## Si2Se3S (Cm), F on S's site
DD-RSH-CAM results
trap level E_t − E_v (+1/0): 1.48 eV
trap depth E_c − E_t (+1/0): 2.18 eV
trap level E_t − E_v (0/−1): 2.53 eV
trap depth E_c − E_t (0/−1): 1.14 eV

## orthorhombic Al8SiO14 (Pmc2_1), Al_Si + Si_Al antisite pair, charge: 0
r²SCAN results
antisite pair formation energy (nearby sites): -1.38 eV

## Sr3Al3Ge2SbO14 (P321), O vacancy, site 2d at 1/3 2/3 0.82
r2SCAN with HSE06 band edges results
remark: further charges may be stable
0–0 transition energy for electron capture starting from charge state +2: 3.06 eV
relaxation energy E_rel (electron capture, initial charge +2): 2.66 eV
avg. phonon energy (e⁻ capture at q = +2): 17 meV
lower bound on the HR factor for electron capture at charge +2: 152.3
classical electron capture barrier for charge state +2: 0.02 eV

## hexagonal BiInO2 (P6_3/mmc), Va_Bi^×, under bismuth-rich conditions
r²SCAN results
ΔE_f: 0.41 eV

## SrNb0.5Ge0.5O3 (Pm-3m), substitutionally disordered alloy
r²SCAN results
average first-neighbour Nb–O interatomic distance: 2.02 Å
average first-neighbour Ge–O interatomic distance: 1.95 Å

## CaCr1.5Al0.5O4 (Pnma), substitutionally disordered alloy
r2SCAN+U results
E_form: -2.87 eV/atom

## hexagonal Ti6Sn2P(11-20) slab (P-62m), outermost layer Ti, subsurface 2 Ti and, on the other side, outermost layer 2 Ti, subsurface Sn2P
r²SCAN results
mean E_surf: 1.83 J/m^2
isotropic part of the mean tensile surface stress: 0.6 N/m

## orthorhombic bismuth tantalate, F_O, Wyckoff site 8e at 0.14, 0.7, 0.01, growth conditions giving the lowest defect formation energy
r2SCAN with HSE06 band edges results
remark: further charges may be stable
defect formation energy at the valence band maximum (q = +1): -2.84 eV